Calculated properties

[r²SCAN] AcFeN2 (space group P3121): nearest neighbours (Fe–N) = 1.90 Å, nearest neighbours (Ac–N) = 2.62 Å
[r²SCAN] rhombohedral Y4Pt2Ag (space group R-3m, #166): nearest neighbours (Y–Pt) = 2.93 Å, nearest neighbours (Y–Ag) = 3.05 Å
[r²SCAN] rhombohedral La2Pt6SnB (space group R-3m, #166): nearest neighbours (Pt–B) = 2.10 Å, nearest neighbours (Pt–Sn) = 2.68 Å, nearest neighbours (La–Pt) = 3.06 Å
[r2SCAN+rVV10] CsLiUP2S8 (space group R-3c): nearest neighbours (P–S) = 2.03 Å, nearest neighbours (Li–S) = 2.57 Å, nearest neighbours (U–S) = 2.76 Å, nearest neighbours (Cs–S) = 3.47 Å